First-principles data

According to r2SCAN+rVV10, defect chalcopyrite Ga2HgSe4 has a calculated VBM–CBM gap of 1.41 eV. When it is measured, the band gap is 1.95 eV (300 K, unpolarized, optical absorption).